First-principles data

Compound & System & Theory & Result \\
\hline
bond-breaking step that turns adsorbed CHNH$_2$ into adsorbed CHNH plus hydrogen adatom on Hf/N-terminated HfN(100) & - & rev-vdW-DF2 & length of the breaking N-H bond in the transition state 1.35 angstrom; magnitude of the imaginary vibrational wavenumber at the saddle point, slab kept rigid 1171 1/cm; net QTAIM charge on the adsorbate in the transition state -0.98 e; ΔE$_{ZPE}$‡ for the forward reaction -0.18 eV \\
the reaction Mo((CH3)3CNH)(NH2)* → Mo((CH3)3CNH2)(NH)* on Mo/N-terminated β-Mo2N(001) & - & rev-vdW-DF2 & length of the breaking N-H bond in the transition state 1.32 angstrom; r(N···H) of the newly forming bond in the transition structure 1.34 angstrom; magnitude of the imaginary vibrational wavenumber at the saddle point, slab kept rigid 1519 1/cm; net QTAIM charge on the adsorbate in the transition state -0.26 e; ΔE$_{ZPE}$‡ for the forward reaction -0.16 eV \\
loss of one H atom from adsorbed NH$_3$ to the Ir(111) surface, leaving NH$_2$* and H*, at a NH precoverage of 7.8 per nm² & supercell area of 1.03 nm² & rev-vdW-DF2 & length of the breaking N-H bond in the transition state 1.65 angstrom; magnitude of the imaginary vibrational wavenumber at the saddle point, slab kept rigid 363 1/cm; net QTAIM charge on the adsorbate in the transition state -0.20 e; ΔE$_{ZPE}$‡ for the forward reaction -0.19 eV \\
elementary step CNH$_2$* + * → CNH* + H* on Ru(0001) & - & rev-vdW-DF2 & length of the breaking N-H bond in the transition state 1.50 angstrom; magnitude of the imaginary vibrational wavenumber at the saddle point, slab kept rigid 1265 1/cm; net QTAIM charge on the adsorbate in the transition state -0.50 e; ΔE$_{ZPE}$‡ for the forward reaction -0.23 eV \\
bond-breaking step that turns adsorbed CH$_3$C(CH)NH into adsorbed CH$_3$C(CH)N plus hydrogen adatom on Al/Ni-terminated NiAl(110) & - & rev-vdW-DF2 & length of the breaking N-H bond in the transition state 1.49 angstrom; magnitude of the imaginary vibrational wavenumber at the saddle point, slab kept rigid 1082 1/cm; net QTAIM charge on the adsorbate in the transition state -1.65 e; ΔE$_{ZPE}$‡ for the forward reaction -0.19 eV \\
H loss from Ta(NH$_2$)Br$_3$* to give Ta(NH)Br$_3$* and H* on the N-terminated (10$\bar{1}$1) facet of epsilon-TaN & - & rev-vdW-DF2 & length of the breaking N-H bond in the transition state 1.34 angstrom; magnitude of the imaginary vibrational wavenumber at the saddle point, slab kept rigid 1208 1/cm; net QTAIM charge on the adsorbate in the transition state -0.87 e; ΔE$_{ZPE}$‡ for the forward reaction -0.19 eV \\
surface reaction CH$_2$NH$_2$(a) → CH$_2$NH(a) + H(a) on the Si termination of hexagonal MoSi$_2$(10$\bar{1}$1) & - & rev-vdW-DF2 & length of the breaking N-H bond in the transition state 1.46 angstrom; magnitude of the imaginary vibrational wavenumber at the saddle point, slab kept rigid 1209 1/cm; net QTAIM charge on the adsorbate in the transition state -1.14 e; ΔE$_{ZPE}$‡ for the forward reaction -0.22 eV \\
NH$_3$* → NH$_2$* + H* on ethylbenzene-precovered Mo(110) (1.1 molecules/nm²) & 1.75 nm² cell, PhEt: ethylbenzene & rev-vdW-DF2 & length of the breaking N-H bond in the transition state 1.33 angstrom; magnitude of the imaginary vibrational wavenumber at the saddle point, slab kept rigid 1298 1/cm; net QTAIM charge on the adsorbate in the transition state -0.34 e; ΔE$_{ZPE}$‡ for the forward reaction -0.18 eV \\
bond-breaking step that turns adsorbed Ti(NH$_2$)Cl$_4$ into adsorbed Ti(NH)Cl$_4$ plus hydrogen adatom on N/Ti-terminated TiN(100) & - & rev-vdW-DF2 & length of the breaking N-H bond in the transition state 1.42 angstrom; magnitude of the imaginary vibrational wavenumber at the saddle point, slab kept rigid 1374 1/cm; net QTAIM charge on the adsorbate in the transition state -1.06 e; ΔE$_{ZPE}$‡ for the forward reaction -0.16 eV \\
*NH$_3$ → *NH$_2$ + *H on C54-TiSi$_2$(111) (Si-terminated) & - & rev-vdW-DF2 & length of the breaking N-H bond in the transition state 1.39 angstrom; magnitude of the imaginary vibrational wavenumber at the saddle point, slab kept rigid 1217 1/cm; net QTAIM charge on the adsorbate in the transition state -0.51 e; ΔE$_{ZPE}$‡ for the forward reaction -0.18 eV \\
elementary step NH$_3$* + Cl* → NH$_2$* + HCl* on Al/Ir-terminated IrAl(110) & - & rev-vdW-DF2 & length of the breaking N-H bond in the transition state 1.81 angstrom; r(H···Cl) of the newly forming bond in the transition structure 1.36 angstrom; magnitude of the imaginary vibrational wavenumber at the saddle point, slab kept rigid 88 1/cm; net QTAIM charge on the adsorbate in the transition state -0.54 e; ΔE$_{ZPE}$‡ for the forward reaction -0.14 eV \\
the reaction HMe-amd* → Me-amd* + H* on Co/Si-terminated CoSi(100) & HMe-amd: N,N'-dimethylacetamidine, Me-amd: N,N'-dimethylacetamidinate & rev-vdW-DF2 & length of the breaking N-H bond in the transition state 1.38 angstrom; magnitude of the imaginary vibrational wavenumber at the saddle point, slab kept rigid 1141 1/cm; net QTAIM charge on the adsorbate in the transition state -0.41 e; ΔE$_{ZPE}$‡ for the forward reaction -0.17 eV \\